First-principles data

baddeleyite (ZrO2), La_Zr–Al_Zr complex, charge -1, spin 1/2, about C1 symmetry, nucleus: Zr with 7 O at 2.08 to 2.22 Å, 3.1 Å from the atom with the most spin; HSE06 (remark: this charge is never the stable one; the isotropic part is numerically unsure by about 3 MHz; the isotropic part lacks core polarization); principal ⁹¹Zr hyperfine value (smallest in size) 5.26 MHz; principal ⁹¹Zr hyperfine value (middle in size) 5.53 MHz; principal ⁹¹Zr hyperfine value (largest in size) 6.20 MHz